{"formula": "substitutional N on an O site near the amorphous Al2O3/amorphous InGa3Zn2O8 interface", "case": "within a-Al2O3, 5.2 Å beyond interface 1, first shell of 4 Al", "xc": "r²SCAN", "remark": "one site in one model; not converged with the cell's size; the same calculation in HSE06 missed its lab check", "(+1/0) charge transition level above the VBM of amorphous InGa3Zn2O8 [eV]": 0.74}
{"formula": "C replacing O, plus added H, near the interface of an amorphous HfO2 layer on amorphous InGa3Zn2O8", "case": "in the amorphous HfO2, 0.1 Å away from interface 1", "xc": "TASK", "remark": "one site in one model; a metastable level in HSE06; the glass itself may hold the carrier; the passivant doesn't stay bonded at the defect; includes a wider rearrangement of the stack; its depth differs with its charge; the same calculation in HSE06 missed its lab check", "(+4/+3) charge transition level above the VBM of amorphous InGa3Zn2O8 [eV]": 1.97, "(+3/+2) charge transition level above the VBM of amorphous InGa3Zn2O8 [eV]": 2.36}